Task: estimate the PBEsol (partly with r²SCAN force constants) + T-matrix and Boltzmann transport result for a substitutional phosphorus impurity at the boron site (P_B) in BN [F-43m, No. 216] (+2 charge state, 1 × 10²⁰ defects per cm³, excluding phonon scattering by free carriers) (remark: the same calculation in r2SCAN missed its lab check on dopants that give free carriers).
Answer: LTC at 300 K with the defect modelled solely by its mass difference ΔM 517 W/(m K)

Task: estimate the HSE06 (partly with r²SCAN force constants) + T-matrix and Boltzmann transport result for a substitutional magnesium impurity at the silicon site (Mg_Si) in zinc blende GeSi (ordered model, q = -2, n_def = 1×10²⁰ cm⁻³, without phonon-carrier scattering) (remark: the same calculation in r2SCAN missed its lab check on dopants that give free carriers; the change in the bonds probably reaches beyond the atoms calculated; the real, disordered material conducts heat much less well).
Answer: LTC at 300 K with the defect modelled solely by its mass difference ΔM 132 W/(m K) and κ_lat at 300 K with the defect modeled as a pure force-constant perturbation 51.0 W/(m K)

Task: estimate the PBEsol (partly with r²SCAN force constants) + T-matrix and Boltzmann transport result for a substitutional gold impurity at the gallium site (Au_Ga) in wurtzite GaN (q = +1, S = 3/2, without phonon–carrier scattering, orientational average) (remark: the same calculation in r2SCAN missed its lab check on dopants that give free carriers; the defect's scattering is probably a little low; leaves out scattering by the defect's spin or reorientation; from a small supercell, whose images affect the defect strongly).
Answer: phonon thermal conductivity at 300 K and a defect density of 1 × 10¹⁷ cm⁻³ 222 W/(m K), kL (300 K, defect conc. 1e18 cm⁻³) 211 W/(m K), κph (T = 300 K, n_def = 1 × 10¹⁹ cm⁻³) 171 W/(m K), κL at 300 K with 1 × 10²⁰ defects/cm³ 84.9 W/(m K) and phonon thermal conductivity at 300 K and a defect density of 1 × 10²¹ cm⁻³ 25.9 W/(m K)

Task: estimate the r²SCAN + T-matrix and Boltzmann transport result for La on Zn's site in wurtzite ZnO [P63mc] (charge +1, no free-carrier scattering, 1e20 defects/cm³) (remark: this method missed its lab check on dopants that give free carriers; the defect's scattering is probably a little low).
Answer: phonon thermal conductivity normal to the c-axis at 300 K 24.9 W/(m K) and c-axis lattice thermal conductivity κL at 300 K 28.1 W/(m K)

Task: estimate the r²SCAN + T-matrix and Boltzmann transport result for a substitutional bromine atom (Br_Si) in diamond cubic Si (defect charge +1, carrier-phonon scattering not included) (remark: this method missed its lab check on dopants that give free carriers; rough, as it's largely extrapolated to long waves; rough, as its electronic state depends on the k-points).
Answer: phonon thermal conductivity at 300 K and a defect density of 1 × 10²¹ cm⁻³ 20.7 W/(m K)

Q: What does PBEsol (partly with r²SCAN force constants) + T-matrix and Boltzmann transport give for a substitutional palladium impurity at the carbon site (Pd_C) in 4H-SiC (4H polytype, C(h) site, q = +2, no phonon-carrier scattering, defect concentration 1×10²⁰ cm⁻³) (remark: the same calculation in r2SCAN missed its lab check on dopants that give free carriers; the defect's scattering is probably a little low; from a small supercell, whose images affect the defect strongly)?
A: The phonon thermal conductivity normal to the c-axis at 300 K is 154 W/(m K) and the c-axis lattice thermal conductivity κL at 300 K is 140 W/(m K).

Q: What does HSE06 (partly with r²SCAN force constants) + T-matrix and Boltzmann transport give for a substitutional zinc impurity at the cadmium site (Zn_Cd) in zinc blende CdTe [F-43m, No. 216] (1 × 10²⁰ neutral defects per cubic centimeter) (remark: the same calculation in r2SCAN missed its lab check; a lower structure may have been missed; this charge state may not be the stable one)?
A: The LTC at 300 K with the defect modelled solely by its mass difference ΔM is 6.39 W/(m K) and the κ_lat at 300 K with the defect modeled as a pure force-constant perturbation is 6.37 W/(m K).

Q: What does HSE06 (partly with r²SCAN force constants) + T-matrix and Boltzmann transport give for Sn on Hf's site in monoclinic HfO2 [P21/c] (charge -2, no free-carrier scattering, 1e20 defects/cm³, axes a < b < c) (remark: the same calculation in r2SCAN missed its lab check on dopants that give free carriers; the defect's scattering is probably a little low; the host's anharmonic force constants fit less well than usual)?
A: The κph (∥ a, 300 K) is 11.2 W/(m K), the lattice contribution to the thermal conductivity along [010] at 300 K is 11.9 W/(m K) and the lattice thermal conductivity perpendicular to the ab plane at 300 K is 9.45 W/(m K).

Q: What does PBEsol (partly with r²SCAN force constants) + T-matrix and Boltzmann transport give for a substitutional silver atom (Ag_C) in cubic diamond (C) (charge q = 0, 2S = 3) (remark: the same calculation in r2SCAN missed its lab check; leaves out scattering by the defect's spin or reorientation; from a small supercell, whose images affect the defect strongly)?
A: The phonon thermal conductivity at 300 K and a defect density of 1 × 10¹⁷ cm⁻³ is 2280 W/(m K), the kL (300 K, defect conc. 1e18 cm⁻³) is 2140 W/(m K), the κph (T = 300 K, n_def = 1 × 10¹⁹ cm⁻³) is 1510 W/(m K) and the κL at 300 K with 1 × 10²⁰ defects/cm³ is 513 W/(m K).

Task: estimate the r²SCAN + T-matrix and Boltzmann transport result for interstitial B in zinc-blende InP [F-43m] (charge +1, no free-carrier scattering) (remark: this method missed its lab check on dopants that give free carriers; the defect's scattering is probably a little low).
Answer: phonon thermal conductivity at 300 K and a defect density of 1 × 10¹⁷ cm⁻³ 63.1 W/(m K), kL (300 K, defect conc. 1e18 cm⁻³) 56.4 W/(m K), κph (T = 300 K, n_def = 1 × 10¹⁹ cm⁻³) 38.2 W/(m K), κL at 300 K with 1 × 10²⁰ defects/cm³ 19.8 W/(m K) and phonon thermal conductivity at 300 K and a defect density of 1 × 10²¹ cm⁻³ 8.90 W/(m K)

Task: estimate the HSE06 (partly with r²SCAN force constants) + T-matrix and Boltzmann transport result for a substitutional tin impurity at the silicon site (Sn_Si) in β-Si3N4 (q = -2, Sn relaxed off-site to a vacancy–interstitial-like geometry, no electron–phonon scattering, isotropic average) (remark: the same calculation in r2SCAN missed its lab check on dopants that give free carriers; the defect's scattering is probably a little low; rough, as it's largely extrapolated to long waves; this method makes the pure crystal's conductivity far too high).
Answer: phonon thermal conductivity at 300 K and a defect density of 1 × 10²¹ cm⁻³ 20.7 W/(m K)

Q: What does r²SCAN + T-matrix and Boltzmann transport give for a substitutional manganese impurity at the gallium site (Mn_Ga) in zinc blende GaAs (charge state -1, 5 unpaired electrons, free-carrier scattering neglected, defect concentration 1 × 10²⁰ cm⁻³) (remark: this method missed its lab check on dopants that give free carriers; leaves out scattering by the defect's spin or reorientation)?
A: The LTC at 300 K with the defect modelled solely by its mass difference ΔM is 41.6 W/(m K).